{"compound": "monoclinic SrMn₄O₈", "space_group": "P2₁/c", "method": "HSE", "calculated least direct gap [eV]": 2.66}
{"compound": "rhombohedral zinc hexafluorostannate", "space_group": "R3̄", "method": "r2SCAN+rVV10", "density [g/cm³]": 4.89, "energy above competing phases [meV/atom]": -73, "cohesive energy [eV/atom]": 4.03}